First-principles data

We ran r²SCAN+rVV10 on a gain peak (mostly the bend of OH bonded to Si) in the infrared difference spectrum (after less before, reacting groups only, field normal to the surface, 20 cm-1 line width) of the step O-SiMe3* + ZrCp(NMe2)3 → O-Zr(C5H5)(NMe2)2* + SiMe3(NMe2) (earlier: SiMe3(NMe2) binds at O-H and loses NMe2 as HNMe2) on (101) surface of α-cristobalite SiO₂ with 4.9 Q³ silanols/nm² (1.6 nm² cell) (remark: such values missed their lab check in r2SCAN+rVV10; the product may have lower forms) and found that its harmonic wavenumber is 1189 cm-1.
When the band of the O-H stretch of OH bonded to two Al (one mode per cell) at the reacting site after the step O-SiMe3* + Al2Me6 → O-Al2Me5* + SiMe4 (earlier: SiMe3(NMe2) binds at O-H and loses NMe2 as HNMe2) on hydroxylated (0001) surface of α-Al₂O₃ at a bridging OH coverage of 15.3 nm⁻² (1.4 nm² cell) is calculated with rev-vdW-DF2 (remark: such values missed their lab check in r2SCAN+rVV10; the product may have lower forms), the harmonic wavenumber is 3725 cm-1.
We ran PBEsol on the band of the Ga-N stretch of NH bonded to Ga and Hf (mixed with the Ga-N stretch of NH2 bonded to Ga and Hf; one mode per cell) at the reacting site after the step N-H* + HfCl4 → N-HfCl3* + HCl on saturated GaN(101̄0) with one Ga–NH₂ bond per topmost Ga and one N–H bond per topmost N (1.0 nm² cell) (remark: the product may have lower forms) and found that its harmonic wavenumber is 492 cm-1.
We ran HSE06 at r²SCAN's lattice on Al_Si–C_Si in beta-SiC (3C polytype, charge -1, Cs symmetry, local vibrational mode: the 3rd highest of 4, in a phonon gap) (remark: its lab check passed, but had no case like this) and found that its harmonic wavenumber is 709 cm-1.
We ran rev-vdW-DF2 on the band of the C-C stretch of CH bonded to two C (mixed with the Si-C stretch of C bonded to two C and Si; bend of CH bonded to two C; the 4th highest in wavenumber of 4 such; one mode per cell) at the reacting site after the step Si-H* + SiPh(OMe)3 → Si-SiPh(OMe)2* + MeOH on H-passivated Si(100)-2×1 surface made up of H–Si–Si–H dimers (1.2 nm² cell) (remark: the product may have lower forms) and found that its harmonic wavenumber is 1103 cm-1.
We ran r²SCAN+rVV10 on the band of the bend of OH bonded to two Hf (mixed with the antisymmetric Hf-O stretch of OH bonded to two Hf; the 5th highest in wavenumber of 6 such; 3 modes per cell) at the reacting site before the step O-H* + O-HfCl3* → (O)2HfCl2* + HCl (earlier: HfCl4 binds at O-H and loses Cl as HCl) on HfO₂ (amorphous, surface OH: 6.7 nm⁻²) (1.2 nm² cell) (remark: such values missed their lab check in r2SCAN+rVV10; one small patch, and a learned potential made the glass) and found that its harmonic wavenumber (intensity-weighted mean) is 620 cm-1 and its harmonic wavenumber with D in place of H is 520 cm-1.
We ran PBEsol on the band of the skeletal bend at C bonded to two C, Mo and N (mixed with the Mo-C stretch of C bonded to two C, Mo and N; the highest in wavenumber of 3 such; one mode per cell) at the reacting site after the step aniline → NHPh* + H* (aniline dissociates at a bond to H) on bare Mo(110) surface (1.1 nm² cell) (remark: such values missed their lab check in r2SCAN+rVV10; the product may have lower forms) and found that its harmonic wavenumber is 614 cm-1.
When the band of the torsion of OH bonded to Ga (one mode per cell) at the reacting site before the step O-ZrCl3* + H2O → O-ZrCl2(OH)* + HCl (earlier: ZrCl4 binds at O-H and loses Cl as HCl) on InGaZnO₄ (amorphous, surface OH: 6.9 nm⁻²) (1.2 nm² cell) is calculated with rev-vdW-DF2 (remark: such values missed their lab check in r2SCAN+rVV10; one small patch, and a learned potential made the glass; other bonds also changed, which the equation doesn't show), the harmonic wavenumber is 558 cm-1.
We ran rev-vdW-DF2 on the band of the bend of NH bonded to Hf and Si (one mode per cell) at the reacting site after the step N-Hf(NH2)(NEtMe)2* + NH3 → N-Hf(NH2)2(NEtMe)* + HNEtMe (earlier: Hf(NEtMe)4 binds at N-H and loses NEtMe as HNEtMe, then NH3 replaces the grafted group's NEtMe with NH2, releasing HNEtMe) on β-Si3N4(0001) with 6.0 NH2 and 6.0 NH per nm² (1.5 nm² cell) (remark: such values missed their lab check in r2SCAN+rVV10; the product may have lower forms) and found that its harmonic wavenumber is 968 cm-1.
When the band of the Zr-O stretch of O bonded to Hf and Zr (mixed with the antisymmetric Zr-O stretch of O bonded to Hf and three Zr; one mode per cell) at the reacting site before the step O-H* + O-HfCl3* → (O)2HfCl2* + HCl (earlier: HfCl4 binds at O-H and loses Cl as HCl) on hydroxylated m-ZrO₂(1̄11) surface at a bridging OH coverage of 4.5 nm⁻² (1.3 nm² cell) is calculated with PBEsol (remark: such values missed their lab check in r2SCAN+rVV10; less sure, as it couples to atoms that were held), the harmonic wavenumber is 577 cm-1.
We ran r²SCAN+rVV10 on a loss peak (mostly the antisymmetric deformation of CH3 bonded to N) in the infrared difference spectrum (after less before, reacting groups only, field normal to the surface, 20 cm-1 line width) of the step NMe2* → NMe* + CH3* (earlier: NMe2 is adsorbed alone) on bare Ru(0001) surface (1.0 nm² cell) (remark: such values missed their lab check in r2SCAN+rVV10; the product may have lower forms) and found that its harmonic wavenumber is 1491 cm-1.